Compound  Symmetry  Theory  Remark  Volume [Å³/atom]
CsIF6  R-3m  PBEsol  doubtful: two programs disagree under PBEsol  20.9
Ge3C  R-3m, no. 166  GFN1-xTB (tight binding)  -  18.6